Simulation summary

At the HSE06 on r2SCAN geometries level, a Zn atom (bonded to 4 O; 3.97 Å from the defect) at an O vacancy holding one H (charge +1; as H on metal; the missing O was bonded to 1 In, 1 Ga and 2 Zn; nearest metals Ga at 2.0 Å, Zn at 2.2 Å, Zn at 2.4 Å, In at 3.0 Å and Ga at 3.1 Å) in InGaZnO₄ (amorphous) (remark: such values missed their lab check; a learned potential made the glass; the sign means little, as η is near 1) shows an electric quadrupole interaction constant C_Q(⁶⁷Zn) of 18.5 MHz.